Computed values

According to r2SCAN meta-GGA, a vacancy–Bi defect pair (v_Si–Bi_Si) in c-silicon (most favourable atomic arrangement for each defect charge) (remark: the spin is unsure) has an Ω_rel at q = 0 of 1.7 Å^3, a lowest (most negative or least positive) strain derivative of the formation energy among defect orientations, (001) biaxial tension, q = 0 of -34 meV/%, a maximum dE_f/dε over defect orientations for biaxial tensile strain in the (001) plane, charge state 0 of -2 meV/%, a strain derivative of the defect formation energy for uniaxial stress along [110] (tensile strain positive), charge state 0, minimum over defect orientations of -36 meV/% and a strain sensitivity of the defect formation energy under [110] uniaxial tensile stress, signed maximum over orientations (q = 0) of 13 meV/%.

According to HSE06 hybrid DFT, a Be–Be defect pair (Be_B–Be_B) in zinc-blende boron nitride (most favourable atomic arrangement for each defect charge) (remark: not checked against measurements) has a relaxation volume at charge -1, Fermi level at the top of the valence band of 5.5 Å^3, an Ω_rel for q = -1 with E_F at the conduction-band minimum of 4.9 Å^3, a biaxial strain coefficient of the defect formation energy ((001) plane, tensile positive), lowest value over all orientations, charge state -1, Fermi energy at the valence-band edge of -251 meV/%, an upper bound over defect orientations of the formation energy change per unit tensile biaxial strain in the (001) plane, charge -1, Fermi level at VBM of -142 meV/%, a minimum ∂E_form/∂ε over orientations, uniaxial tension along [110] with lateral relaxation, charge state -1, Fermi level at E_v of -127 meV/% and a max ∂E_form/∂ε for [110] uniaxial stress, tension positive, maximum taken over orientations, charge state q = -1, ε_F = VBM of -16 meV/%.

According to DD-r2SCAN, B on C's site next to Be on C's site in C (Fd-3m) (in its lowest form at each charge) has a relaxation volume at charge -1, Fermi level at the top of the valence band of 5.9 Å^3, an Ω_rel for q = -1 with E_F at the conduction-band minimum of 5.0 Å^3, a change in formation energy per unit tensile biaxial strain in the (001) plane for charge state -1 with the Fermi level at the valence band maximum of -306 meV/%, a minimum ∂E_form/∂ε over orientations, uniaxial tension along [110] with lateral relaxation, charge state -1, Fermi level at E_v of -211 meV/% and a max ∂E_form/∂ε for [110] uniaxial stress, tension positive, maximum taken over orientations, charge state q = -1, ε_F = VBM of -92 meV/%.

At the DD-r2SCAN level, Co on Al's site in rhombohedral LaAlO3 (R-3c) (in its lowest form at each charge) (remark: rough, as the host's stress is far from linear; a doubtful electronic state; not checked against measurements) shows a relaxation volume at charge +1, Fermi level at the top of the valence band of -0.6 Å^3 and an Ω_rel for q = +1 with E_F at the conduction-band minimum of -2.0 Å^3.